Calculated properties

| Crystal | Space group | System | Method | Remark | CBM effective mass [m₀] |
|---|---|---|---|---|---|
| ordered AlP0.25As0.75 | Pm, No. 6 | - | DFT-r2SCAN | doubtful | 0.31 |
| Bi2GeTe4 | R-3m, No. 166 | freestanding sheet, 1L | rVV10 | - | 0.10 |